DFT results

Compound & Space group & Case & Functional & Remark & Result \\
\hline
orthorhombic TiSi2 (titanium disilicide) & Fddd, No. 70 & 0.2 at.% excess Ti, with a the shortest axis and c the longest & RPBE + transition-state theory with r2SCAN vibrations & the same calculation in r2SCAN missed its lab check on diffusion in compounds; leaves out a mechanism that could be faster; a lower path may exist & Arrhenius activation energy at 300 °C of the net-transport (not tracer) diffusivity of Ti (along c) 3.18 eV; log10 of the net-transport (not tracer) diffusivity of Ti in cm²/s at 100 °C (along c) -44.4; log10 of the net-transport (not tracer) diffusivity of Ti in cm²/s at 300 °C (along c) -29.4; log10 of the net-transport (not tracer) diffusivity of Ti in cm²/s at 400 °C (along c) -25.3 \\
tetragonal Al3Ti (titanium trialuminide) & I4/mmm, No. 139 & 0.2 at.% excess Al, D022 structure & PBEsol + transition-state theory with r2SCAN vibrations & the same calculation in r2SCAN missed its lab check on diffusion in compounds; a lower path may exist & Arrhenius activation energy at 300 °C of the net-transport (not tracer) diffusivity of Ti (along c) 4.59 eV; log10 of the net-transport (not tracer) diffusivity of Ti in cm²/s at 100 °C (along c) -63.5; log10 of the net-transport (not tracer) diffusivity of Ti in cm²/s at 300 °C (along c) -41.9; log10 of the net-transport (not tracer) diffusivity of Ti in cm²/s at 400 °C (along c) -35.9 \\
TiSi & Pnma & 0.2 at.% excess Ti & r2SCAN + transition-state theory with r2SCAN vibrations & this method missed its lab check on diffusion in compounds; leaves out a mechanism that could be faster; a lower path may exist; uses lower magnetic states in which it wasn't relaxed & Arrhenius activation energy at 300 °C of the net-transport (not tracer) diffusivity of Ti (along c) 3.09 eV; log10 of the net-transport (not tracer) diffusivity of Ti in cm²/s at 100 °C (along c) -45.8; log10 of the net-transport (not tracer) diffusivity of Ti in cm²/s at 300 °C (along c) -31.1; log10 of the net-transport (not tracer) diffusivity of Ti in cm²/s at 400 °C (along c) -27.1; prefactor of the net-transport (not tracer) diffusivity of Ti (along c) 0.0001 cm²/s; activation volume of the net-transport (not tracer) diffusivity of Ti (along c) 0.70 atomic volumes \\
orthorhombic Al2Ti & Cmmm, No. 65 & 0.2 at.% excess Al, with the a axis shorter than b & RPBE + transition-state theory with r2SCAN vibrations & the same calculation in r2SCAN missed its lab check on diffusion in compounds; a lower path may exist & Arrhenius activation energy at 300 °C of the net-transport (not tracer) diffusivity of Ti (along a) 2.61 eV; log10 of the net-transport (not tracer) diffusivity of Ti in cm²/s at 100 °C (along a) -38.3; log10 of the net-transport (not tracer) diffusivity of Ti in cm²/s at 300 °C (along a) -26.2; log10 of the net-transport (not tracer) diffusivity of Ti in cm²/s at 400 °C (along a) -22.8 \\